Calculated properties

Calculations on Sr2RuGa (R3m) (pressure: 3 GPa) with HSEsol yield an electronic DOS in a window of about ±0.2 eV centered on the Fermi energy of 0.691 states/eV per atom and an average vF of 4.278 10⁵ m/s.
With MACE-MPA-0 (machine-learned potential), we obtain for NbO2 (Pa-3) (remark: without LO-TO splitting) a highest optical phonon frequency at Γ of 425 1/cm.
Calculations on ScGaAlN3 (P3m1) (under biaxial strain of +1.5% in the (0001) plane) with DSH yield a theoretical bandgap energy of 2.8 eV.
With MS2, we obtain for MgGaAlSe2Te2 (P1) (remark: doubtful: it includes the strain energy of another functional's geometry) an E_f of -0.8 eV atom⁻¹.
Calculations on BaCu2HfTe4 (I222) with DD-r2SCANH yield a theoretical Eg^dir of 2.135 eV.
With DFT-HSE06, we obtain for ScInCaSe3 (Cmcm) (remark: without LO-TO splitting) a highest optical phonon frequency at Γ of 290 1/cm.
With SevenNet-0 (machine-learned potential), we obtain for Sc2Mn2NiRh3 (Fmmm) an incompressibility of 134 GPa.
With DFT-r2SCAN, we obtain for MgGa (Cmmm) (remark: doubtful) a free-carrier plasma energy averaged over all directions of 8.277 eV and a ρ × λ (directional average) of 9.933 10⁻¹⁶ Ω m².
With HISS, we obtain for Sc2Te (I4/mmm) a theoretical bandgap energy of 0.0 eV.
With DFT-HSE06, we obtain for Hf2SiC (P63/mmc) a frequency of the lowest Γ-point optical mode (negative values denote imaginary frequencies) of 64.79 1/cm.
Calculations on LaPt4Zn (Cmmm) with DFT-PBEsol (remark: without LO-TO splitting) yield a highest optical phonon frequency at Γ of 247 1/cm.
Calculations on LuIn6GaN8 (P3m1) with DFT-PBEsol yield a frequency of the lowest Γ-point optical mode (negative values denote imaginary frequencies) of 34.28 1/cm, a κl,avg (300 K) of 40.90 W/(m·K), a basal-plane (⊥ c) lattice thermal conductivity at room temperature of 49.09 W/(m·K), a lattice thermal conductivity parallel to c (300 K) of 24.53 W/(m·K) and an isotropic average of the lattice thermal conductivity tensor at room temperature in the absence of isotopic disorder of 41.35 W/(m·K).
With DFT-r2SCAN, we obtain for RbMgTlF4 (I4mm) (under biaxial strain of +2.4% in the (001) plane) a strain energy Es of 5.547 meV per atom and an average in-plane stress (σxx + σyy)/2 (tensile > 0) of 2.165 GPa.
With HSEsol, we obtain for AuCu4Sb (F-43m) an electronic DOS in a window of about ±0.2 eV centered on the Fermi energy of 0.155 states/eV per atom.
With DFT-PBEsol, we obtain for AlIn3P4 (P-43m) (-3% [111] uniaxial strain, lateral dimensions fixed) a strain energy Es of 9.231 meV per atom and a uniaxial stress (tension positive) of -4.148 GPa.
Calculations on Cd4HgS4Te (Imm2) (under biaxial strain of -2% in the (001) plane) with DFT-r2SCAN (remark: without LO-TO splitting) yield a highest optical phonon frequency at Γ of 283 1/cm.
With BEEF-vdW, we obtain for HfVSe2Te2 (P-6m2) (in the unit cell of HfMoSe2Te2) an electronic DOS in a window of about ±0.2 eV centered on the Fermi energy of 0.504 states/eV per atom, a spin polarization around the Fermi energy of 25.13 % and a maximum local spin moment of 1.232 μ_B.
With WC, we obtain for Ba2InBiO6 (R-3) a harmonic mean of the directional hole effective masses of 1.785 m₀.
Calculations on 1T-CrTe2 (P-3m1) with rVV10 yield an electronic DOS in a window of about ±0.2 eV centered on the Fermi energy of 0.536 states/eV per atom, an average vF of 5.015 10⁵ m/s, a spin polarization around the Fermi energy of 45.63 % and a maximum local spin moment of 2.772 μ_B.
With HISS, we obtain for Sr2NbO4 (I4/mmm) (pressure: 10 GPa) an electronic DOS in a window of about ±0.2 eV centered on the Fermi energy of 0.244 states/eV per atom.
Calculations on Ba8Si3GeO16 (Pm) with DFT-r2SCAN (remark: doubtful) yield a harmonic mean of the directional hole effective masses of 3.138 m₀.
Calculations on ScAlO3 (P21/m) with r2SCAN+D3(BJ)-ATM yield a frequency of the lowest Γ-point optical mode (negative values denote imaginary frequencies) of 123.9 1/cm, a mean electronic dielectric constant ε∞ of 3.320 and a zero-frequency electronic refractive index (directional average) of 1.822.
With WC, we obtain for RbNaAg2Te2 (P-3m1) an E_f of -0.6 eV atom⁻¹.
With HSEsol, we obtain for MnFe2Ru (I4/mmm) a theoretical bandgap energy of 0.0 eV.
With DFT (LDA), we obtain for B2 AlPt (Pm-3m) an electronic DOS in a window of about ±0.2 eV centered on the Fermi energy of 0.332 states/eV per atom.
Calculations on PbZn3STe3 (R3m) (in the unit cell of HgZn3STe3) with DFT-HSE06 yield a theoretical bandgap energy of 1.2 eV.
With DFT-r2SCAN, we obtain for WO2 (Fm-3m) (under biaxial strain of -1% in the (001) plane) an in-plane ρλ product of 6.745 10⁻¹⁶ Ω m², a ρλ along the c-axis of 6.616 10⁻¹⁶ Ω m², a strain energy Es of -0.661 meV per atom and an average in-plane stress (σxx + σyy)/2 (tensile > 0) of 0.423 GPa.
With HSEsol+SOC, we obtain for Cs2ZnF4 (I4/mmm) (remark: doubtful) a harmonic mean of the directional hole effective masses of 4.022 m₀.
Calculations on GaAlNAs (P3m1) (pressure: 6 GPa) with DFT-r2SCAN yield a volumetric change of -5.242 %.
Calculations on NbOI2 (C2/m) with DFT-PBEsol yield an effective mass of electrons of 0.45 m₀.
With r2SCAN+rVV10+SOC, we obtain for AcZn2VN4 (I-42m) (+1% uniaxial strain along [001]) a strain energy Es of 0.342 meV per atom and a uniaxial stress (tension positive) of 0.821 GPa.
With DFT-PBEsol, we obtain for B4PAsSb2 (Amm2) (under biaxial strain of +0.75% in the (010) plane) (remark: without LO-TO splitting) a highest optical phonon frequency at Γ of 686 1/cm.